C26H20N2O8 (P-1) / r²SCAN+rVV10 / electron effective mass along a: 1.1 m_e / m_e* at 7° from b: 10 m_e